Simulation summary

ZnMnSSe (space group R3m); DFT (LDA) (remark: not the ground state); magnetic moment: 1.15 μB/atom